Within AM05, Mg3Mn3Se4Te2 (space group P3m1) (remark: not the ground state) is found to have a net magnetization of 1.2 Bohr magnetons per atom.